We ran MACE-MPA-0 (machine-learned potential) on TiWRuAl2 [I4mm] (-1% uniaxial strain along [100]) and found that its E<sub>strained</sub> − E<sub>unstrained</sub> is 0.893 meV per atom and its longitudinal stress in uniaxial tension (+) or compression (−) is -1.913 GPa.
When Sn<sub>2</sub>GeSe<sub>6</sub> [C2/m] (+1.2% isotropic strain within the (001) plane) is calculated with PBE+D3(BJ), the E<sub>strained</sub> − E<sub>unstrained</sub> is 1.502 meV per atom and the mean in-plane stress (negative in compression) is 0.829 GPa.
We ran MACE-MPA-0 (machine-learned potential) on Mn<sub>2</sub>Fe<sub>3</sub>Ni<sub>7</sub> [Fmmm] (-0.5% isotropic strain within the (001) plane) and found that its E<sub>strained</sub> − E<sub>unstrained</sub> is 0.698 meV per atom and its mean in-plane stress (negative in compression) is -1.969 GPa.
We ran GGA-PBEsol on a 2D sheet of Hf<sub>2</sub>ZrSnSe<sub>8</sub> (-1% in-plane biaxial strain) and found that its E<sub>strained</sub> − E<sub>unstrained</sub> is 2.153 meV per atom and its mean normal membrane stress (tension positive) is -0.826 N/m.
We ran PET-MAD-S 1.6 (machine-learned potential) on WIrO<sub>6</sub> [P4/mmm] (+1% isotropic strain within the (100) plane) and found that its E<sub>strained</sub> − E<sub>unstrained</sub> is 3.164 meV per atom and its mean in-plane stress (negative in compression) is 3.755 GPa.
We ran MACE-MPA-0 (machine-learned potential) on a 2D sheet of PdTaNbS<sub>6</sub> (+3% in-plane biaxial strain) and found that its E<sub>strained</sub> − E<sub>unstrained</sub> is 24.14 meV per atom and its mean normal membrane stress (tension positive) is 3.661 N/m.
When HfTi2N3 [P-3m1] (-0.5% uniaxial strain along [0001]) is calculated with PET-OMat-S (machine-learned potential), the E<sub>strained</sub> − E<sub>unstrained</sub> is 0.248 meV per atom and the longitudinal stress in uniaxial tension (+) or compression (−) is -1.575 GPa.
We ran PET-OMat-S+D3(BJ) (machine-learned potential) on zinc-blende InP [F-43m] (uniaxial strain ∥ [001]: +2.4%, transverse dimensions constant) and found that its E<sub>strained</sub> − E<sub>unstrained</sub> is 4.189 meV per atom and its longitudinal stress in uniaxial tension (+) or compression (−) is 2.136 GPa.
When Na<sub>2</sub>PtH<sub>6</sub> [Fm-3m] (+1% isotropic strain within the (001) plane) is calculated with PET-OMat-S+D3(BJ) (machine-learned potential), the E<sub>strained</sub> − E<sub>unstrained</sub> is 0.350 meV per atom and the mean in-plane stress (negative in compression) is 0.515 GPa.
We ran r²SCAN on a 2D sheet of SnMgO<sub>2</sub> (-1% in-plane biaxial strain) and found that its E<sub>strained</sub> − E<sub>unstrained</sub> is 1.109 meV per atom and its mean normal membrane stress (tension positive) is -1.021 N/m.
When Sn5SiGe6 [P31m] (+3% shear strain between [1-100] and [11-20]) is calculated with GGA-PBEsol, the E<sub>strained</sub> − E<sub>unstrained</sub> is 2.716 meV per atom and the τ is 1.012 GPa.
We ran PET-OMAD-S+D3(BJ) (machine-learned potential) on Bi<sub>3</sub>AlO<sub>6</sub> [R3] (-1.5% isotropic strain within the (0001) plane) and found that its E<sub>strained</sub> − E<sub>unstrained</sub> is 4.637 meV per atom and its mean in-plane stress (negative in compression) is -3.559 GPa.
We ran PET-OMat-S+D3(BJ) (machine-learned potential) on SnSeS [P1] (-0.5% isotropic strain within the (001) plane) and found that its E<sub>strained</sub> − E<sub>unstrained</sub> is 0.526 meV per atom and its mean in-plane stress (negative in compression) is -0.708 GPa.
When CoNiIn<sub>2</sub> [P4/mmm] (-2.4% isotropic strain within the (001) plane) is calculated with MACE-MPA-0 (machine-learned potential), the E<sub>strained</sub> − E<sub>unstrained</sub> is 6.410 meV per atom and the mean in-plane stress (negative in compression) is -2.757 GPa.
When In<sub>6</sub>Se<sub>7</sub> [P2<sub>1</sub>/m] (-1.5% isotropic strain within the (100) plane) is calculated with PET-MAD-S 1.6 (machine-learned potential), the E<sub>strained</sub> − E<sub>unstrained</sub> is 2.537 meV per atom and the mean in-plane stress (negative in compression) is -1.055 GPa.
We ran GGA-PBEsol on ordered Ge<sub>0.25</sub>Si<sub>0.75</sub>O<sub>2</sub> [C2] (uniaxial strain ∥ [010]: +2.4%, transverse dimensions constant) and found that its E<sub>strained</sub> − E<sub>unstrained</sub> is 0.791 meV per atom and its longitudinal stress in uniaxial tension (+) or compression (−) is 1.105 GPa.
We ran LDA on Na<sub>4</sub>Ag<sub>4</sub>Se<sub>2</sub>TeS [I4mm] (uniaxial strain ∥ [100]: +1.6%, transverse dimensions constant) and found that its E<sub>strained</sub> − E<sub>unstrained</sub> is 0.780 meV per atom and its longitudinal stress in uniaxial tension (+) or compression (−) is 0.934 GPa.
When Mg3Zn2S5 [Immm] (-1% uniaxial strain along [010]) is calculated with GGA-PBEsol, the E<sub>strained</sub> − E<sub>unstrained</sub> is 0.765 meV per atom and the longitudinal stress in uniaxial tension (+) or compression (−) is -1.391 GPa.
When cubic Laves phase ZrV<sub>2</sub> (-2.4% isotropic strain within the (001) plane) is calculated with MACE-MPA-0 (machine-learned potential), the E<sub>strained</sub> − E<sub>unstrained</sub> is 7.121 meV per atom and the mean in-plane stress (negative in compression) is -3.131 GPa.
We ran r²SCAN on SnPb<sub>2</sub>Si<sub>3</sub>Ge<sub>6</sub> [P31m] (-2.4% isotropic strain within the (0001) plane) (remark: doubtful) and found that its E<sub>strained</sub> − E<sub>unstrained</sub> is 14.23 meV per atom.
We ran PET-OMAD-S (machine-learned potential) on ReAl<sub>6</sub> [Cmcm] (+0.8% [100] uniaxial strain) and found that its E<sub>strained</sub> − E<sub>unstrained</sub> is 0.573 meV per atom and its longitudinal stress in uniaxial tension (+) or compression (−) is 1.422 GPa.
When B8 BaO ((0001) plane strained biaxially by +1%, remaining dimensions unchanged) is calculated with MACE-MPA-0 (machine-learned potential), the E<sub>strained</sub> − E<sub>unstrained</sub> is 2.229 meV per atom and the mean in-plane stress (negative in compression) is 1.631 GPa.
We ran EAM (force field) on ordered W<sub>0.5</sub>Mo<sub>0.5</sub>Co<sub>3</sub> [P-6m2] (+1% [0001] uniaxial strain) and found that its E<sub>strained</sub> − E<sub>unstrained</sub> is 1.005 meV per atom and its longitudinal stress in uniaxial tension (+) or compression (−) is 2.631 GPa.
We ran MACE-MPA-0 (machine-learned potential) on Si3Ge3N8 [Pm] (-1.5% biaxial strain in the (001) plane) and found that its E<sub>strained</sub> − E<sub>unstrained</sub> is 6.491 meV per atom and its mean in-plane stress (negative in compression) is -6.121 GPa.